Calculated properties

| compound | case | theory | remark | result |
|---|---|---|---|---|
| amorphous SiO₂ surface at a coverage of 4.1 Si-CH₃ groups per nm² | surface Si atom (bonded to 2 O and C, and to C of the adsorbate; 1.8 Å below the adsorbate-free surface's top heavy atom) beside reacted GaMe3 (split into C2H6Ga (on O) and CH3 (on Si)), at a coverage of 0.69/nm² | PBEsol ΔSCF on r²SCAN+rVV10 geometries | its lab check passed, but had no case like this; one small patch, and a learned potential made the glass; other products may be lower | core-level Si 2p3/2 binding energy (from the vacuum level of the adsorbate-free surface, calibrated to one measured line) 106.67 eV; core-level Si 2p3/2 binding-energy shift (relative to the substrate's own line) -1.17 eV |
| hydrogen-passivated Si(100)-2×1 surface with a single H on every dimer atom | Si atom (in C3H9Si; bonded to 3 C, and to Si of the surface) of the adsorbed product of the step Si-H* + SiMe3(NMe2) → Si-SiMe3* + HNMe2, at a coverage of 0.85/nm² | r²SCAN ΔSCF on r²SCAN+rVV10 geometries | its lab check passed, but had no case like this; the product may have lower forms | core-level Si 2p3/2 binding energy (from the vacuum level of the adsorbate-free surface, calibrated to one measured line) 104.50 eV; core-level Si 2p3/2 binding-energy shift (relative to the substrate's own line) 0.65 eV; initial-state part of the Si 2p3/2 shift (relative to the substrate's own line) -0.40 eV; final-state (screening) part of the Si 2p3/2 shift (relative to the substrate's own line) 1.05 eV |
| clean NiSi(010) surface (indexed in Pnma with b as the shortest axis) | surface Si atom (bonded to 4 Ni and Si, and to Cl of the adsorbate; level with the adsorbate-free surface's top heavy atom; one of 3 alike) beside reacted GeCl4 (split into Cl3Ge (on Ni and Si) and Cl (on Si)), at a coverage of 0.89/nm² | r²SCAN ΔSCF on r²SCAN+rVV10 geometries | its lab check passed, but had no case like this; the thin slab distorts; the surface is metastable, as it has a lower form; other products may be lower | core-level Si 2p3/2 binding energy (from the Fermi level, calibrated to one measured line) 99.92 eV; core-level Si 2p3/2 binding-energy shift (relative to the substrate's own line) 0.35 eV; initial-state part of the Si 2p3/2 shift (relative to the substrate's own line) 0.28 eV; final-state (screening) part of the Si 2p3/2 shift (relative to the substrate's own line) 0.07 eV |